DFT results

When Hg2CoTaO6 (space group R-3) is calculated with r2SCAN, the density is 10.94 g/cm³, the energy above competing phases is 125 meV/atom and the cohesive energy is 4.54 eV/atom.

When guyanaite (CrO(OH)) (space group #31) is calculated with r2SCAN+rVV10, the density is 4.57 g/cm³, the energy above competing phases is -27 meV/atom and the cohesive energy is 4.93 eV/atom. In experiments on CrO(OH) (bracewellite, Pnma), the density is 4.47 g/cm³ (single crystal).

We ran r2SCAN on CrTe<sub>2</sub> (space group #58) and found that its density is 6.67 g/cm³, its energy above competing phases is 37 meV/atom, its cohesive energy is 3.02 eV/atom and its states at Fermi level is 0.39 per eV per atom.

When LiGdSe<sub>2</sub> (space group #166) is calculated with r2SCAN, the density is 5.64 g/cm³, the energy above competing phases is -45 meV/atom and the cohesive energy is 4.58 eV/atom.

When CH3BF2 (space group P21/m) is calculated with r2SCAN+D4, the density is 1.45 g/cm³ and the energy above competing phases is 3 meV/atom.

When Gd<sub>4</sub>O<sub>5</sub>Se (space group #164) is calculated with PBE, the density is 8.05 g/cm³, the energy above competing phases is 36 meV/atom and the cohesive energy is 6.52 eV/atom.

We ran r2SCAN+rVV10 on CoCl (space group Fm-3m) and found that its density is 5.11 g/cm³, its energy above competing phases is 489 meV/atom and its cohesive energy is 3.47 eV/atom.

When Ag<sub>3</sub>CoF<sub>6</sub> (space group #12) is calculated with r2SCAN+U, the density is 5.48 g/cm³.

When Th<sub>2</sub>Rh<sub>9</sub>B<sub>6</sub> (space group #191) is calculated with r2SCAN, the density is 10.31 g/cm³, the energy above competing phases is -1 meV/atom, the cohesive energy is 6.48 eV/atom and the states at Fermi level is 0.23 per eV per atom.

We ran r2SCAN+U on Lu<sub>4</sub>CuFe<sub>2</sub>O<sub>12</sub> (space group #5) and found that its density is 8.18 g/cm³ and its energy above competing phases is 88 meV/atom.

When KBaP<sub>5</sub> (space group #44) is calculated with r2SCAN+rVV10, the density is 2.72 g/cm³, the energy above competing phases is 200 meV/atom, the cohesive energy is 3.49 eV/atom and the states at Fermi level is 0.43 per eV per atom.

We ran PBE on BaIrSi (space group #198) and found that its density is 8.02 g/cm³, its energy above competing phases is 56 meV/atom, its cohesive energy is 5.25 eV/atom and its states at Fermi level is 0.76 per eV per atom.

When CoBeSi (space group P4/nmm) is calculated with r2SCAN, the density is 4.85 g/cm³, the energy above competing phases is 150 meV/atom, the cohesive energy is 4.60 eV/atom and the states at Fermi level is 0.31 per eV per atom.

We ran r2SCAN+U+rVV10 on K<sub>2</sub>NiCoCl<sub>6</sub> (space group #164) and found that its density is 2.89 g/cm³ and its energy above competing phases is 15 meV/atom.

When V<sub>2</sub>Mo<sub>3</sub>Zn<sub>8</sub>Al<sub>7</sub> (space group #139) is calculated with r2SCAN, the density is 6.41 g/cm³, the energy above competing phases is 30 meV/atom, the cohesive energy is 3.37 eV/atom and the states at Fermi level is 0.20 per eV per atom.

When PaMo<sub>6</sub>S<sub>8</sub> (space group #148) is calculated with r2SCAN, the density is 6.49 g/cm³, the energy above competing phases is -51 meV/atom and the cohesive energy is 5.27 eV/atom.

When OsBe (space group #221) is calculated with PBE, the density is 15.05 g/cm³, the energy above competing phases is 176 meV/atom, the cohesive energy is 6.09 eV/atom and the states at Fermi level is 0.76 per eV per atom.

We ran r2SCAN on K<sub>2</sub>AgRhF<sub>6</sub> (space group #146) and found that its density is 4.15 g/cm³, its energy above competing phases is 22 meV/atom and its cohesive energy is 3.74 eV/atom.

When TmCu3Ag2 (space group #160) is calculated with r2SCAN, the density is 10.18 g/cm³, the energy above competing phases is 43 meV/atom and the states at Fermi level is 0.55 per eV per atom.

We ran r2SCAN+D4 on Y<sub>2</sub>H<sub>5</sub>Cl (space group #156) and found that its density is 3.83 g/cm³.

When Mn<sub>2</sub>TiIrO<sub>6</sub> (space group #146) is calculated with r2SCAN+U, the density is 6.76 g/cm³, the energy above competing phases is 96 meV/atom and the states at Fermi level is 0.31 per eV per atom.

We ran r2SCAN on LuFe<sub>4</sub>Ge<sub>2</sub> (space group #58) and found that its density is 8.82 g/cm³, its energy above competing phases is 22 meV/atom, its cohesive energy is 4.67 eV/atom and its states at Fermi level is 0.45 per eV per atom.

We ran r2SCAN+U on Ni<sub>2</sub>CoFe<sub>3</sub>O<sub>8</sub> (space group #44) and found that its density is 5.41 g/cm³.

We ran r2SCAN+rVV10 on RbFeAs (space group #129) and found that its density is 4.94 g/cm³ and its cohesive energy is 3.27 eV/atom.

We ran r2SCAN on K<sub>2</sub>Na<sub>3</sub>V<sub>5</sub>O<sub>10</sub> (space group #166) and found that its density is 4.23 g/cm³ and its cohesive energy is 5.18 eV/atom.

When K2NiF4-type Sr<sub>2</sub>RuO<sub>4</sub> is calculated with r2SCAN, the density is 5.88 g/cm³, the energy above competing phases is -10 meV/atom, the cohesive energy is 5.39 eV/atom and the states at Fermi level is 0.22 per eV per atom. In the lab, it shows a density of 5.911 g/cm³ (K2NiF4 type).

We ran r2SCAN+D4 on C<sub>6</sub>N<sub>4</sub>Cl<sub>4</sub> (space group #12) and found that its density is 1.99 g/cm³ and its energy above competing phases is 138 meV/atom.

We ran r2SCAN on Zr5Sb3P (space group P63/mcm) and found that its density is 7.49 g/cm³, its energy above competing phases is 19 meV/atom, its cohesive energy is 5.40 eV/atom and its states at Fermi level is 0.66 per eV per atom.

We ran r2SCAN on Sr<sub>2</sub>Pt<sub>2</sub>In (space group #15) and found that its density is 8.97 g/cm³, its energy above competing phases is -30 meV/atom, its cohesive energy is 4.39 eV/atom and its states at Fermi level is 0.35 per eV per atom.

We ran r2SCAN+rVV10 on Cs<sub>3</sub>Li<sub>2</sub>Hf<sub>2</sub>Cl<sub>13</sub> (space group #5) and found that its density is 3.67 g/cm³, its energy above competing phases is 34 meV/atom and its cohesive energy is 4.09 eV/atom.

When NpGa<sub>6</sub> (space group #100) is calculated with r2SCAN, the density is 8.01 g/cm³, the energy above competing phases is 21 meV/atom, the cohesive energy is 3.32 eV/atom and the states at Fermi level is 0.18 per eV per atom.

When Fe<sub>2</sub>O<sub>3</sub> (space group #36) is calculated with r2SCAN+U, the density is 3.34 g/cm³. In experiments on Fe2O3 (R-3c), the density is 5.25 g/cm³ (288 to 293 K).